Simulation summary

Calculations on ZrTi2Pd4P4 in Pm with r²SCAN yield an opaque-surface solar absorptance α_sol of 47 %, a daylight transmission at 10 nm thickness of 23 %, a spectral width of the indefinite-permittivity range of 0.00 eV and an average interband ε₂ between 800 and 2500 nm of 30. Calculations on AuRhTe2 in R-3m with r2SCAN+rVV10 yield an opaque-surface solar absorptance α_sol of 58 %, a daylight transmission at 10 nm thickness of 28 %, a spectral width of the indefinite-permittivity range of 0.00 eV and an average interband ε₂ between 800 and 2500 nm of 4.2.